Simulation summary

Calculations on a Si vacancy with added 4 H near the interface of SiO2 on the polar faces of 4H-SiC (0.7 Å into the 4H-SiC from interface 1, the Si face, (0001), of 4H-SiC against SiO2) with r2SCAN (remark: one site in one model; not checked against measurements) yield a binding energy (positive if bound) relative to 4 free H atoms (Fermi level at the CBM of 4H-SiC) of 13.67 eV.